First-principles data

Crystal; Symmetry; Case; Functional; Remark; Result; lab value
SrCdZn2Si2; P-3m1; -; PET-OMat-S (machine-learned potential); -; "VRH shear modulus G 14.14 GPa; isotropic Young's modulus in the Voigt–Reuss–Hill (VRH) scheme 39.05 GPa; C11 122.5 GPa; C12 48.75 GPa; C13 28.54 GPa; C33 65.12 GPa"; -
HfZr4Se10; P-3m1; +3% uniaxial strain along [11-20]; PBE0-1/3; -; calculated energy band gap 2.07 eV; -
MgHgZnSe3; Pmm2; -; M06-SX; -; calculated energy band gap 1.64 eV; -
Ge5SSeTe3; Cm; +1% biaxial strain in the (001) plane; HSE06; -; volume per atom 25.8 Å³/atom; -
PdPt3Ag2S6; C2/m; -; PBEsol; -; "shear sound speed (polycrystalline) 1.670 km/s; Debye characteristic temperature from elastic data 213.8 K"; -
RbNa2CuO2; Pnnm; -; PBEsol; -; "VRH shear modulus G 17.16 GPa; isotropic Young's modulus in the Voigt–Reuss–Hill (VRH) scheme 44.24 GPa; Voigt-Reuss-Hill Poisson ratio ν_VRH 0.289; polycrystalline longitudinal sound velocity 4.045 km/s; shear sound speed (polycrystalline) 2.203 km/s"; -
LaYCdZn; P4mm; -; MACE-MPA-0 (machine-learned potential); -; "VRH shear modulus G 22.46 GPa; isotropic Young's modulus in the Voigt–Reuss–Hill (VRH) scheme 58.09 GPa; C11 64.07 GPa; C12 35.23 GPa; C13 40.41 GPa; C33 61.87 GPa"; -
Sr2CdP2; P3m1; -; PBEsol; without LO-TO splitting; maximum zone-center phonon frequency (no LO-TO splitting) 236 cm^-1; -
β-Ag2CdI4; I-42m; -2.4% equibiaxial strain in (100); PBEsol; -; ε(0) 6.9; -
AuNO2F6; P2/m; external pressure of 0.5 GPa; r2SCAN+D3(BJ); -; calculated energy band gap 2.46 eV; -
ZnSiO3; Pm-3m; -; PBEsol; -; formation energy -1.81 eV per atom; ZnSiO3 (phase not stated): formation enthalpy = -294.6 kcal/mol (298 K)
CrTe2; P63/mmc; -; HSE12; "not the ground state; doubtful"; calculated smallest direct gap 1.090 eV; -